First-principles data

At the hybrid DFT (HSE06) level, lutetium orthoaluminate (R3m, no. 160) shows an electron effective mass m* of 1.34 mₑ.
According to hybrid DFT (HSE06), MnNi2Ga3 (P4/mmm, no. 123) (on the lattice of MnNi2Al3) has a net spin moment of 0.00 μB per atom.
At the DFT (r2SCAN) level, Bi3NbO7 (C2221) shows a calculated smallest direct gap of 2.432 eV.
At the r2SCAN+D3(BJ) level, Hf2TaSe6 (R-3, no. 148) (-0.8% biaxial strain in the (0001) plane) shows a cell length a of 6.267 Å, a unit cell dimension c of 18.70 Å, a ρ_calc of 7.922 g/cc, a mean nearest-neighbour (NN) spacing of 2.611 Å, a shortest Se nearest-neighbour distance of 2.601 Å and a maximum first-shell Se–neighbour separation r_max of 2.647 Å.